Formula, Space group, System, Functional, Remark, ²⁹Si a_iso [MHz], ²⁹Si anisotropic HFCC A_aniso (A∥ = A_iso + 2A_aniso) [MHz]
4H-SiC, -, "interstitial F atom complexed with C-site Cl, 4H polytype, charge -1, spin 1/2, on the hexagonal site of C, about C1 symmetry, nucleus: Si with 3 C at 1.83 to 1.84 Å, 1 Cl at 2.53 Å and 2 Si at 2.64 Å, with the most spin", PBEsol on HSE06 geometries, the isotropic part lacks core polarization, -53.9, -34.5
diamond cubic Si, Fd-3m, "Sb on Si's site next to Te on Si's site, charge 0, spin 1/2, about C3v symmetry, nucleus: Si with 4 Si at 2.36 Å, 4.48 Å from the atom with the most spin, mean of 3 alike", PBEsol on HSE06 geometries, the cell is far too small for this state; the isotropic part lacks core polarization, -17.9, -0.09